Formula	Case	Functional	Remark	Core-level I 3d5/2 binding-energy shift (relative to I bonded to Ti in gaseous titanium tetraiodide, after adding the adsorbate-free surface's work function) [eV]
clean W(110) surface	I atom (bonded to 3 W of the surface) of reacted TiI4 (split into I3Ti (on W) and I (on W)), adsorbed at an areal density of 0.88/nm²	PBEsol ΔSCF on r2SCAN+rVV10 geometries	not checked against measurements; other products may be lower	-0.80